Computed values

[r2SCAN] ferroelectric orthorhombic HfO2, substitutional C on the O site (C_{O}), O site with 4 Hf ligands, mean bond length 2.18 Å, net spin moment 0 μB when the charge is +6 and 1 μB when it is +5, metastable geometry at charge +6 (remark: it has rearranged away from the named sites; one charge is never the lowest (negative U); an unsure charge correction; a lower structure may be missing): generalised configuration coordinate offset ΔQ between the +6 and +5 charge states = 3.17 amu^½ Å, maximum displacement of any atom between the q = +6 and q = +5 geometries = 0.29 Å
[HSE06] sapphire (Al2O3), substitutional Cl on the O site (Cl_{O}), M_tot = 1 μ_B at q = 0, M_tot = 0 μ_B at q = -1 (remark: one charge is never the lowest (negative U)): generalised configuration coordinate offset ΔQ between the 0 and -1 charge states = 1.94 amu^½ Å, maximum displacement of any atom between the q = 0 and q = -1 geometries = 0.21 Å